DFT results

compound & space group & system & theory & remark & result \\
\hline
OsAl & Pm-3m, no. 221 & substitutional Ta on the Al site, chemical potentials bounded by the elemental phases or spontaneous vacancy formation, competing compounds not considered & optB86b-vdW on r²SCAN geometries & not checked against measurements & solution energy (Os-rich, Ta from bulk Ta) -1.37 eV; solution energy (Al-rich, Ta from bulk Ta) -0.63 eV \\
IrSi & Pnma & Sb on Si's site, rich limits set by the pure elements or spontaneous vacancies, ignoring other compounds & PBEsol on r²SCAN geometries & not checked against measurements & solution energy (Ir-rich, Sb from bulk Sb) 0.08 eV; solution energy (Si-rich, Sb from bulk Sb) 1.53 eV \\
additional cobalt atom in the amorphous Sc2O3 matrix & - & q = -1 e, Fermi level in mid-gap, arithmetic mean over the global-minimum sites of the cells & DFT-r2SCAN & not checked against measurements; a learned potential made the glass & solution energy (against bulk Co) 3.89 eV; solution energy (against a free Co atom) -0.74 eV \\
ScAl & Pm-3m, no. 221 & substitutional Y on the Sc site & RPBE on r²SCAN geometries & not checked against measurements & solution energy (against bulk Y and bulk Sc) 0.21 eV \\